compound	system	theory	remark	core-level Hf 4f7/2 binding-energy shift (relative to the substrate's own line) [eV]	initial-state part of the Hf 4f7/2 shift (relative to the substrate's own line) [eV]	final-state (screening) part of the Hf 4f7/2 shift (relative to the substrate's own line) [eV]
amorphous HfO2 with 6.7 F atoms/nm²	surface Hf atom (bonded to 5 O and F, and to F of the adsorbate; 3.2 Å below the adsorbate-free surface's top heavy atom; one of 2 alike) beside reacted XeF2 (split into Xe (with no bond to the surface) and 2 × F (on Hf)), coverage 0.84 per nm²	r2SCAN ΔSCF on r2SCAN+rVV10 geometries	its lab check passed, but had no case like this; one small patch, and a learned potential made the glass; the surface is metastable, as it has a lower form; other products may be lower; less sure for a transition metal in a compound	0.42	0.15	0.27